Simulation summary

We ran DFT (r2SCAN) on yttrium gallium germanide (Y2GaGe) (P2_1/m) and found that its shear modulus is 59 GPa and its Young's modulus is 141 GPa.

We ran DFT (r2SCAN) on the (11-20) surface of intermetallic Hf5Sn2 (R-3m) (remark: on (11−20), next to Hf) and found that its barrier to splitting gaseous CH4 in r2SCAN is 0.405 eV, its barrier to splitting adsorbed CH4 in r2SCAN is 0.57 eV, its transition-state energy for splitting CH4 in r2SCAN is 0.41 eV and its energy of CH4's fragments side by side in r2SCAN is -1.71 eV.

We ran DFT (r2SCAN) on AsS5Sc6 (C2/m) and found that its elongation of the equilibrium shape is 1, its flatness of the equilibrium shape is 1.001, its mean surface energy of the equilibrium shape is 0.65 J/m², its formation energy of a 5 nm particle is -1.921 eV per atom and its sphericity of the equilibrium shape is 0.81.

We ran hybrid DFT (HSE06) on Ca4AsCl5 (C2/m) and found that its computed least direct gap is 2.63 eV.

When strontium hafnium titanium oxide (Sr24Hf5TiO36) (P-3) is calculated with hybrid DFT (HSE06), the computed band gap with spin-orbit coupling is 4.82 eV.

When the (0001) surface of Bi2Te3-type In2Te3 (R-3m) is calculated with rev-vdW-DF2, the work function is 5.44 eV.

When zinc titanium nitride (ZnTi5N6) (C2/m) is calculated with DFT (r2SCAN), the shear modulus is 179 GPa and the Young's modulus is 442 GPa.

When BaGa4O7 (C2/c) is calculated with a calculation of effective masses (r²SCAN on HSE06's structure, without spin-orbit coupling) (remark: or more), the hole mass in the heaviest direction is 50 mₑ.

We ran DFT (r2SCAN) on Ca3AlSb3 (Pnma) and found that its electronic permittivity by r2SCAN is 10.27.

We ran DFT (r2SCAN) on Mn8Co (I4/mmm) and found that its largest atomic moment is 3.77 μB, its magnetisation is 0.00 T and its size of the spin polarisation at Fermi level is 0.00 %.

We ran DFT (r2SCAN) on nickel selenide (Ni3Se8) (R-3) and found that its volume is 19.4 Å³ per atom.

We ran hybrid DFT (HSE06) on KO8P2Ta (C2/m) and found that its computed band gap is 5.04 eV.